{"formula": "Si(100)-(2×1), with one H on each dimer atom", "case": "gain peak (mostly the antisymmetric C-H stretch of CH3 bonded to O; the higher in wavenumber of 2 such) in the infrared difference spectrum (after less before, reacting groups only, field normal to the surface, 20 cm-1 line width) of the step Si-H* + SiPh(OMe)3 → Si-SiPh(OMe)2* + MeOH, 1.2 nm² cell", "xc": "r2SCAN+rVV10", "remark": "the product may have lower forms", "harmonic frequency [cm^-1]": 3088}
{"formula": "Ru(0001) with 0.25 ML of O in hcp hollows, (2×2)", "case": "band of the Ru-O stretch of O bonded to three Ru and Ti (the higher in wavenumber of 2 such; one mode per cell) at the reacting site after the step Ti(NMe2)4 → Ti(NMe2)3* + NMe2*, A_cell = 1.0 nm²", "xc": "rev-vdW-DF2", "remark": "such values missed their lab check in r2SCAN+rVV10; the product may have lower forms", "harmonic frequency [cm^-1]": 459}
{"formula": "clean (110) surface of molybdenum", "case": "band of the Mo-C stretch of CH3 bonded to Mo and Si (mixed with the skeletal bend at Si bonded to three C and three Mo; one mode per cell) at the reacting site after the step SiHMe3 → SiMe3* + H*, A_cell = 1.1 nm²", "xc": "r2SCAN+rVV10", "remark": "such values missed their lab check in r2SCAN+rVV10; the product may have lower forms", "harmonic frequency [cm^-1]": 336, "harmonic frequency with H replaced by D [cm^-1]": 294}
{"formula": "Ge (germanium)", "case": "fluorine–oxygen complex (F(i)–O(i)), at the measured lattice, charge -1, Cs symmetry, local vibrational mode: the highest of 2, an asymmetric Ge-O-Ge stretch", "xc": "RPBE", "remark": "the cell may be too small", "harmonic vibrational frequency (64-site supercell, single k-point) [cm^-1]": 758}
{"formula": "cubic yttrium oxide", "case": "hafnium–oxygen complex (Hf(Y)–O(i)), charge -1, C1 symmetry, local vibrational mode: the 2nd highest of 3", "xc": "HSE06 at r2SCAN's lattice", "remark": "its lab check passed, but had no case like this; may lie within the host's longitudinal optical band", "harmonic vibrational frequency [cm^-1]": 638}
{"formula": "a-SiO2 surface at a coverage of 4.1 OH/nm²", "case": "band of the antisymmetric deformation of CH3 bonded to N (mixed with the antisymmetric deformation of CH3 bonded to C; scissor of CH2 bonded to C and N; 4 modes per cell) at the reacting site before the step (O)2Hf(NEtMe)2* + H2O → (O)2Hf(NEtMe)(OH)* + HNEtMe (earlier: Hf(NEtMe)4 binds at O-H and loses NEtMe as HNEtMe, then the grafted group loses NEtMe as HNEtMe to another O-H), A_cell = 1.5 nm²", "xc": "r2SCAN+rVV10", "remark": "such values missed their lab check in r2SCAN+rVV10; one small patch, and a learned potential made the glass", "harmonic vibrational frequency (intensity-weighted average) [cm^-1]": 1478, "harmonic frequency with H replaced by D [cm^-1]": 1063}
{"formula": "4H-silicon carbide", "case": "carbon–oxygen complex (C(i)–O(i)), 4H polytype, charge -1, Cs symmetry, local vibrational mode: the 2nd highest of 5 found about its light atoms", "xc": "PBEsol at r2SCAN's lattice", "harmonic vibrational frequency [cm^-1]": 1031}
{"formula": "β-gallium oxide", "case": "lithium–silicon complex (Li(Ga)–Si(Ga)), charge -1, at a 4-fold site of Ga and a 6-fold site of Ga, C1 symmetry, local vibrational mode: the highest of 4, mainly a stretch of O-Si", "xc": "PBEsol at r2SCAN's lattice", "remark": "its lab check passed, but had no case like this", "harmonic vibrational frequency [cm^-1]": 951}
{"formula": "hydroxylated monoclinic HfO2(-111), with 2.3 terminal OH and 2.3 bridging OH per nm²", "case": "band of the skeletal bend at C bonded to Mo and O (mixed with the skeletal bend at Mo bonded to five C and O; skeletal bend at O bonded to C and Hf; the highest in wavenumber of 4 such; 2 modes per cell) at the reacting site after the step Mo(CO)6 → Mo(CO)5* + CO, 1.3 nm² cell", "xc": "DFT-PBEsol", "remark": "such values missed their lab check in r2SCAN+rVV10; the product may have lower forms", "harmonic vibrational frequency (intensity-weighted average) [cm^-1]": 535}
{"formula": "surface-hydroxylated α-Al2O3(0001) with bridge-bonded OH at an areal density of 15.3 nm⁻²", "case": "gain peak (mostly the symmetric C-H stretch of CH3 bonded to Al) in the infrared difference spectrum (after less before, reacting groups only, field normal to the surface, 20 cm-1 line width) of the step O-SiMe3* + Al2Me6 → O-Al2Me5* + SiMe4 (earlier: SiMe3(NMe2) binds at O-H and loses NMe2 as HNMe2), A_cell = 1.4 nm²", "xc": "r2SCAN+rVV10", "remark": "such values missed their lab check in r2SCAN+rVV10; the product may have lower forms", "harmonic frequency [cm^-1]": 2990}
{"formula": "α-SnO", "sg": "P4/nmm", "case": "Na on Sn's site next to interstitial H, charge 0, C1 symmetry, local vibrational mode: the 3rd highest of 3, a bend or wag of H across its bond to O", "xc": "PBEsol at r2SCAN's lattice", "harmonic vibrational frequency [cm^-1]": 761}
{"formula": "diamond (carbon)", "case": "germanium–carbon complex (Ge(C)–C(i)), charge +1, C1 but nearly Cs symmetry, local vibrational mode: the 2nd highest of 3 found about its light atoms", "xc": "HSE06 at r2SCAN's lattice", "harmonic vibrational frequency [cm^-1]": 1675}
{"formula": "InP (indium phosphide)", "case": "beryllium–sulfur complex (Be(In)–S(P)), charge 0, C3v symmetry, local vibrational mode: the 3rd highest of 6, mostly of atoms other than the defect's Be, 2-fold degenerate, in a phonon gap", "xc": "HSE06 at r2SCAN's lattice", "remark": "its lab check passed, but had no case like this", "harmonic vibrational frequency (64-site supercell, single k-point) [cm^-1]": 254}
{"formula": "β-Si3N4(0001) functionalized with NH2 at 6.0/nm² and NH at 6.0/nm²", "case": "band of the wag of NH2 bonded to Hf and Si (mixed with the twist of NH2 bonded to Hf and Si; the highest in wavenumber of 3 such; one mode per cell) at the reacting site after the step N-H* + HfCl4 → N-HfCl3* + HCl, A_cell = 1.5 nm²", "xc": "DFT-PBEsol", "remark": "such values missed their lab check in r2SCAN+rVV10; the product may have lower forms", "harmonic frequency [cm^-1]": 899}
{"formula": "a-InGaZnO4 surface at a coverage of 6.9 OH/nm²", "case": "gain peak (mostly the bend of OH bonded to Al, Ga and In) in the infrared difference spectrum (after less before, reacting groups only, field normal to the surface, 20 cm-1 line width) of the step O-H* + O-AlMe2* → (O)2AlMe* + CH4 (earlier: AlMe3 monomer binds at O-H and loses Me as CH4), A_cell = 1.2 nm²", "xc": "r2SCAN+rVV10", "remark": "such values missed their lab check in r2SCAN+rVV10; one small patch, and a learned potential made the glass; noisy force constants; the product may have lower forms", "harmonic frequency [cm^-1]": 1161}
{"formula": "bare Al(111)", "case": "band of the C-C stretch of CH3 bonded to C (mixed with the C-C stretch of C bonded to three C and Ru; the lower in wavenumber of 2 such; one mode per cell) at the reacting site after the step Ru(dmbd)(CO)3 → Ru(dmbd)(CO)2* + CO* (dmbd = 2,3-dimethylbutadiene), 1.1 nm² cell", "xc": "r2SCAN+rVV10", "remark": "such values missed their lab check in r2SCAN+rVV10; the product may have lower forms", "harmonic frequency [cm^-1]": 738, "harmonic frequency with H replaced by D [cm^-1]": 652}
{"formula": "clean (111) surface of rhodium", "case": "band of the antisymmetric Rh-O stretch of O bonded to three Rh (2 modes per cell) at the reacting site after the step OMe* → O* + CH3* (earlier: OMe is adsorbed alone), A_cell = 1.0 nm²", "xc": "r2SCAN+rVV10", "remark": "such values missed their lab check in r2SCAN+rVV10; the product may have lower forms", "harmonic vibrational frequency (intensity-weighted average) [cm^-1]": 390, "harmonic frequency with H replaced by D [cm^-1]": 390}
{"formula": "rutile SnO2", "sg": "P42/mnm", "case": "N on O's site next to Nb on Sn's site, charge 0, Cs symmetry, local vibrational mode: the only one, mainly a stretch of Nb-N", "xc": "DFT (r2SCAN)", "remark": "its lab check passed, but had no case like this", "harmonic vibrational frequency [cm^-1]": 892, "harmonic wavenumber after ¹⁴N → ¹⁵N isotopic substitution at the defect N atom [cm^-1]": 868}
{"formula": "hexagonal lanthanum oxide", "sg": "P-3m1", "case": "nitrogen–silicon complex (N(O)–Si(La)), charge 0, at a 4-fold site of O, C1 but nearly Cs symmetry, local vibrational mode: the highest of 5, mainly a stretch of Si-N", "xc": "PBEsol at r2SCAN's lattice", "remark": "its lab check passed, but had no case like this", "harmonic vibrational frequency [cm^-1]": 845}
{"formula": "hafnon (hafnium silicate)", "case": "fluorine–lanthanum complex (F(O)–La(Hf)), charge 0, Cs symmetry, local vibrational mode: the only one, mainly a stretch of Si-F, in a phonon gap", "xc": "DFT (r2SCAN)", "remark": "its lab check passed, but had no case like this", "harmonic vibrational frequency [cm^-1]": 784, "harmonic vibrational frequency with silicon-30 substituted for silicon-28 at a site 1.64 Å from the defect's fluorine atom [cm^-1]": 776}
{"formula": "CuAu-type In0.5Ga0.5As", "case": "silicon–vacancy complex (Si(Ga)–V(In)), In and Ga in alternate (001) planes (the real alloy is mostly random), charge 0, C1 symmetry, local vibrational mode: the 3rd highest of 3", "xc": "PBEsol at r2SCAN's lattice", "harmonic vibrational frequency (64-site supercell, single k-point) [cm^-1]": 325}
{"formula": "zinc-blende GaAs", "sg": "F-43m", "case": "C on As's site next to Te on As's site, charge 0, Cs symmetry, local vibrational mode: the highest of 3, mainly a stretch of Ga-C", "xc": "HSE06 at r2SCAN's lattice", "harmonic vibrational frequency (64-site supercell, single k-point) [cm^-1]": 592}
{"formula": "ordered Hf0.5Zr0.5O2", "sg": "Pc", "case": "carbon–silicon complex (C(O)–Si(Hf)), polar orthorhombic phase, Hf and Zr in alternate (001) planes, charge -2, at a 4-fold site of O, C1 symmetry, local vibrational mode: the 3rd highest of 3", "xc": "DFT (r2SCAN)", "remark": "its lab check passed, but had no case like this; the structure may be metastable in r2SCAN; may lie within the host's longitudinal optical band", "harmonic vibrational frequency [cm^-1]": 798, "harmonic vibrational frequency with silicon-30 substituted for the defect's silicon-28 atom [cm^-1]": 793, "harmonic LVM frequency (defect carbon as ¹³C instead of ¹²C) [cm^-1]": 795}
{"formula": "clean (100) surface of copper", "case": "band of the skeletal bend at N bonded to two C and two Cu (mixed with the rock of CH3 bonded to N; symmetric Cu-N stretch of N bonded to two C and two Cu; one mode per cell) at the reacting site after the step SiMe3(NMe2) → SiMe3* + NMe2*, A_cell = 1.0 nm²", "xc": "rev-vdW-DF2", "remark": "such values missed their lab check in r2SCAN+rVV10; the product may have lower forms", "harmonic frequency [cm^-1]": 476}
{"formula": "GaN (gallium nitride)", "case": "boron–fluorine complex (B(Ga)–F(i)), charge -1, C3v symmetry, local vibrational mode: the 3rd highest of 7, mostly of atoms other than the defect's F and B, 2-fold degenerate", "xc": "PBEsol at r2SCAN's lattice", "harmonic vibrational frequency [cm^-1]": 768}
{"formula": "MgO", "sg": "Fm-3m", "case": "B on Mg's site next to a vacancy of O, charge +1, Cs symmetry, local vibrational mode: the 2nd highest of 2", "xc": "HSE06 at r2SCAN's lattice", "remark": "its lab check passed, but had no case like this", "harmonic vibrational frequency [cm^-1]": 973}